Simulation summary

Compound & Space group & System & Functional & Result \\
\hline
cubic Ca-Zn-Sn compound CaZnSn & F$\bar{4}$3m & (110) facet, 4.7 Å slab & r²SCAN+D3(BJ)-ATM & workfunction 2.92 eV \\
monoclinic SnGe$_{4}$C & Cm & (010) facet, 7.6 Å slab & optB86b-vdW & IP 4.58 eV \\